Computed values

With hybrid DFT (HSE06), we obtain for Pd5In (space group P-62m) (on the lattice of Ag5In) a calculated band gap of 0.00 eV.

Calculations on As4O2SeS3 (space group P1) with HISS yield a calculated band gap of 2.02 eV.

With hybrid DFT (HSE06), we obtain for ordered PbBrI0.75Cl0.25 (space group Cm) a calculated band gap of 3.17 eV.

With GW (G₀W₀@r2SCAN), we obtain for BaMg2S3 (space group Immm) a calculated band gap of 3.53 eV.

With MVS, we obtain for AlB2As3 (space group I-4m2) a calculated band gap of 1.19 eV.

With DD-r2SCANH, we obtain for ZnCd5S4Te2 (space group P1) a calculated band gap of 1.62 eV.

Calculations on SrGaPO (space group P3m1) (on the lattice of BaGaPO) with hybrid DFT (HSE06) yield a calculated band gap of 2.29 eV.

With DFT (LDA), we obtain for MgAgCu2 (space group I-4m2) a calculated band gap of 0.00 eV.

Calculations on Ca2BaTe3 (space group P-3m1) with hybrid DFT (HSE06) yield a calculated band gap of 2.18 eV.

Calculations on CaTiNi2 (space group P4/mmm) with hybrid DFT (HSE06) yield a calculated band gap of 0.00 eV.

Calculations on RbLiCdO2 (space group P3m1) with LDA (VWN) yield a calculated band gap of 1.13 eV.

With hybrid DFT (HSE06), we obtain for Ca2SnO4 (space group P21/m) (at 4 GPa) a calculated band gap of 4.21 eV. When Ca2SnO4 (Pbam) at ambient pressure is measured, the band gap is 5.05 eV.

With TASK, we obtain for MgPd5 (space group Cmmm) (at 4.5 GPa) a calculated band gap of 0.00 eV.

Calculations on ordered In0.5Al0.5P (space group P-4m2) with HISS+SOC yield a calculated band gap of 2.40 eV. As measured, In0.5Al0.5P (alloy, F-43m) has a smallest direct gap of 2.61 eV (film, 6e+17 carriers per cm³, p-type cladding layer in laser structure, photoreflectance).

With DFT (r2SCAN), we obtain for CsLaS2 (space group R-3m) a calculated band gap of 2.84 eV.

Calculations on ordered Hg0.25Zn0.75S0.5Se0.5 (space group Amm2) with DD-RSH-CAM yield a calculated band gap of 1.99 eV.

With DD-RSH-CAM, we obtain for Rb2S (space group Fm-3m) (on the lattice of K2S) a calculated band gap of 4.48 eV.

With DFT (r2SCAN), we obtain for CrCo2Ga (space group I4/mmm) a calculated band gap of 0.00 eV.

Calculations on LiYS2 (space group R3m) with hybrid DFT (HSE06) yield a calculated band gap of 2.99 eV.

Calculations on ZrMoSe3Te (space group P3m1) (at 4 GPa) with LDA+SOC yield a calculated band gap of 0.00 eV.

Calculations on SnO (space group Pmn21) (+3.6% shear strain between [100] and [001]) with DD-RSH-CAM yield a calculated band gap of 2.37 eV. Experiment gives unstrained SnO (P4/nmm) a band gap of 0.7 eV (indirect, optical absorption).

With DFT (PBEsol), we obtain for ordered BeZnTe1.5Se0.5 (space group C2) a calculated band gap of 1.82 eV.

Calculations on Y3Lu5O4 (space group C2) with DFT (r2SCAN) yield a calculated band gap of 0.00 eV.

With HSEsol, we obtain for Tl7Sn3 (space group C2/m) a calculated band gap of 0.00 eV.